antifluorite sodium oxide by DFT (r2SCAN) -> maximum phonon frequency ω_max at the Gamma point (no NAC) 291 cm-1, strongest IR peak wavenumber 291 cm-1, IR intensity ratio I_max/ΣI 100 %, integrated molar absorption coefficient of the strongest IR line 797 km/mol per formula unit, total integrated infrared absorption intensity per unit volume 18.95 km/mol per Å³
TiGa2ZnN4 (space group P-42m) by DFT (r2SCAN) -> E_form -0.81 eV atom⁻¹
Cs2NbSbO6 (space group P21/m) by DFT (r2SCAN) -> clamped-ion permittivity ε∞ computed with the r2SCAN functional 2.95
YAgSe2 (space group P212121) by DFT (r2SCAN) -> mh* along the heaviest direction 0.86 m₀, separation ΔE between the top valence band and the next lower band at the hole band edge 0.37 eV, minimum CB to CB+1 separation ΔE_min around the CBM 0.00 eV, smallest separation ΔE_min to the next band for near-edge hole states 0.26 eV